Computed values

With LDA, we obtain for ordered NbS1.5Se0.5 [P-6m2] (P3m1 ordering, 15% unlike pairs) (remark: doubtful: it includes the strain energy of another functional's geometry) a ΔEf of -1.15 eV/atom.
With PBE+U, we obtain for Eu4OCl6 [P63mc] a ΔEf of -2.95 eV/atom.
With revPBE+D3(BJ), we obtain for Bi3SbSe6 [R3m] (remark: doubtful: it includes the strain energy of another functional's geometry) a ΔEf of -0.37 eV/atom.
With MACE-MPA-0 (machine-learned potential), we obtain for Fe3Co4Pt5 [Pmmm] a ΔEf of -0.16 eV/atom.
Calculations on Sr3NbRu2O9 [Cmmm] with MACE-MPA-0 (machine-learned potential) yield a ΔEf of -2.29 eV/atom.
Calculations on ZrSi3C4 [P3m1] with revPBE (remark: doubtful: it includes the strain energy of another functional's geometry) yield a ΔEf of -0.13 eV/atom.
Calculations on HfZrTi2S8 [Cmm2] with SevenNet-0+D3(BJ) (machine-learned potential) yield a ΔEf of -1.41 eV/atom.
With PBE+D3, we obtain for Al6P5As [P3m1] a ΔEf of -0.65 eV/atom.
Calculations on K2AuMnCl6 [P-3m1] with MACE-MPA-0 (machine-learned potential) yield a ΔEf of -1.28 eV/atom.
Calculations on Ti7Nb2 [P-6m2] with PET-OMat-S (machine-learned potential) yield a ΔEf of 0.04 eV/atom.
With SevenNet-l3i5 (machine-learned potential), we obtain for N2OI [R-3m] (remark: doubtful: it includes the strain energy of another functional's geometry) a ΔEf of 1.98 eV/atom.
Calculations on Pt2BeSi [Fm-3m] with SevenNet-0 (machine-learned potential) yield a ΔEf of -0.55 eV/atom.
With optB88-vdW, we obtain for ordered Hf0.25Zr0.25Ti0.5Se2 [P2/m] a ΔEf of -1.29 eV/atom.
With revPBE, we obtain for BaAlS2F [P4/mmm] a ΔEf of -1.91 eV/atom.
Calculations on NbTi3O8 [P63mc] with revPBE yield a ΔEf of -2.77 eV/atom.
With LDA, we obtain for CsLiWO4 [I-4] a ΔEf of -2.52 eV/atom.